Computed values

Q: What does r²SCAN+rVV10 give for polar o-HfO₂ co-doped on the cation sublattice with Al (6.25%) and W (3.12%) (no applied stress, one quasirandom Hf₂₉Al₂WO₆₄ supercell, single-domain homogeneous reversal, Pbcm-mediated, O crossing from one side of the cation planes to the other)?
A: The mean anion travel with respect to the cation sublattice is 0.772 Å and the mean effective charge of an anion over its switching displacement is -2.04 e.